{"formula": "In2CaP2", "sg": "R-3m", "xc": "HSE06+SOC", "undoped Seebeck coefficient (600 K) [μV/K]": 68, "undoped Seebeck coefficient (900 K) [μV/K]": 45}
{"formula": "Zn2Sn2SbAs3", "sg": "C2", "xc": "HSE06+SOC", "undoped Seebeck coefficient (300 K) [μV/K]": -518, "undoped Seebeck coefficient (600 K) [μV/K]": -281, "undoped Seebeck coefficient (900 K) [μV/K]": -192}
{"formula": "ScAuBaSe3", "sg": "P21/m", "xc": "r²SCAN+SOC", "remark": "The undoped crystal's own electrons and holes change the coefficient by 10 μV/K or more up to 10¹⁹ per cm³ at 600 K and up to 10²⁰ at 900 K, and the second set's often at heavier doping and lower temperature too. Those values, of which some even have their sign reversed, hang on the gap, and on giving electrons and holes the same relaxation time. r2SCAN usually makes a gap too narrow. HSE06 gives these bands a gap of 0.87 eV", "undoped Seebeck coefficient (best conducting, 300 K) [μV/K]": 130, "undoped Seebeck coefficient (best conducting, 600 K) [μV/K]": 67, "undoped Seebeck coefficient (best conducting, 900 K) [μV/K]": 41, "undoped Seebeck coefficient (second, 300 K) [μV/K]": -510, "undoped Seebeck coefficient (second, 600 K) [μV/K]": -338, "undoped Seebeck coefficient (second, 900 K) [μV/K]": -284}
{"formula": "YBa2GeS5", "sg": "Cmc21", "xc": "r²SCAN+SOC", "remark": "The undoped crystal's own electrons and holes change the coefficient by 10 μV/K or more up to 10²¹ per cm³ at 300 K, up to 10²¹ at 600 K and up to 10²¹ at 900 K, and the second set's often at heavier doping and lower temperature too. Those values, of which some even have their sign reversed, hang on the overlap, and on giving electrons and holes the same relaxation time. r2SCAN can close a real gap. HSE06 gives these bands no gap", "undoped Seebeck coefficient (a, 300 K) [μV/K]": 1, "undoped Seebeck coefficient (a, 600 K) [μV/K]": 0, "undoped Seebeck coefficient (a, 900 K) [μV/K]": 0, "undoped Seebeck coefficient (b, 300 K) [μV/K]": -2, "undoped Seebeck coefficient (b, 600 K) [μV/K]": -6, "undoped Seebeck coefficient (b, 900 K) [μV/K]": -12}
{"formula": "ZrCu2S3", "sg": "C2/m", "xc": "r²SCAN+SOC", "remark": "The undoped crystal's own electrons and holes change the coefficient by 10 μV/K or more up to 10¹⁸ per cm³ at 600 K and up to 10¹⁹ at 900 K, and the second set's often at heavier doping and lower temperature too. Those values, of which some even have their sign reversed, hang on the gap, and on giving electrons and holes the same relaxation time. r2SCAN usually makes a gap too narrow. HSE06 gives these bands a gap of 1.39 eV", "undoped Seebeck coefficient (600 K) [μV/K]": -257, "undoped Seebeck coefficient (900 K) [μV/K]": -190}
{"formula": "HfCu4Te4", "sg": "I-42m", "xc": "r²SCAN+SOC", "remark": "The undoped crystal's own electrons and holes change the coefficient by 10 μV/K or more up to 10¹⁸ per cm³ at 900 K, and the second set's often at heavier doping and lower temperature too. Those values hang on the gap, and on giving electrons and holes the same relaxation time. r2SCAN usually makes a gap too narrow. HSE06 gives these bands a gap of 1.88 eV", "undoped Seebeck coefficient (a, 900 K) [μV/K]": 125, "undoped Seebeck coefficient (c, 900 K) [μV/K]": -183}
{"formula": "In2ZnTe2S2", "sg": "P1", "xc": "r²SCAN+SOC", "undoped Seebeck coefficient (900 K) [μV/K]": -414}
{"formula": "Cs2Te3", "sg": "Cmc21", "xc": "r²SCAN+SOC", "remark": "The undoped crystal's own electrons and holes change the coefficient by 10 μV/K or more up to 10¹⁸ per cm³ at 600 K and up to 10¹⁹ at 900 K, and the second set's often at heavier doping and lower temperature too. Those values, of which some even have their sign reversed, hang on the gap, and on giving electrons and holes the same relaxation time. r2SCAN usually makes a gap too narrow. HSE06 gives these bands a gap of 1.08 eV", "undoped Seebeck coefficient (600 K) [μV/K]": -468, "undoped Seebeck coefficient (900 K) [μV/K]": -352}
{"formula": "Sr2BaAs2", "sg": "P-3m1", "xc": "r²SCAN+SOC", "undoped Seebeck coefficient (a, 900 K) [μV/K]": -510, "undoped Seebeck coefficient (c, 900 K) [μV/K]": -744}
{"formula": "Sc2TeSe2", "sg": "Immm", "xc": "r²SCAN+SOC", "remark": "The undoped crystal's own electrons and holes change the coefficient by 10 μV/K or more up to 10¹⁸ per cm³ at 900 K, and the second set's often at heavier doping and lower temperature too. Those values hang on the gap, and on giving electrons and holes the same relaxation time. r2SCAN usually makes a gap too narrow. HSE06 gives these bands a gap of 1.16 eV", "undoped Seebeck coefficient (a, 600 K) [μV/K]": 421, "undoped Seebeck coefficient (a, 900 K) [μV/K]": 233, "undoped Seebeck coefficient (b, 600 K) [μV/K]": -80, "undoped Seebeck coefficient (b, 900 K) [μV/K]": -136, "undoped Seebeck coefficient (c, 600 K) [μV/K]": 45, "undoped Seebeck coefficient (c, 900 K) [μV/K]": 78}
{"formula": "CuYCaSe3", "sg": "Cmcm", "xc": "HSE06+SOC", "undoped Seebeck coefficient (900 K) [μV/K]": -203}
{"formula": "CuAu-I ordered GaInAs2", "xc": "r²SCAN+SOC", "remark": "The undoped crystal's own electrons and holes change the coefficient by 10 μV/K or more up to 10¹⁸ per cm³ at 600 K and up to 10¹⁹ at 900 K, and the second set's often at heavier doping and lower temperature too. Those values, of which some even have their sign reversed, hang on the gap, and on giving electrons and holes the same relaxation time. r2SCAN usually makes a gap too narrow. HSE06 gives these bands a gap of 0.59 eV", "undoped Seebeck coefficient (300 K) [μV/K]": -389, "undoped Seebeck coefficient (600 K) [μV/K]": -198, "undoped Seebeck coefficient (900 K) [μV/K]": -135}